| compound | symmetry | functional | remark | top zone-centre optical mode [cm⁻¹] |
|---|---|---|---|---|
| hexagonal vanadium diboride | - | PBEsol | without LO-TO splitting | 939 |
| SnCd₆S₃Te₄ | Imm2 | PET-MAD-S 1.6 (machine-learned potential) | without LO-TO splitting | 274 |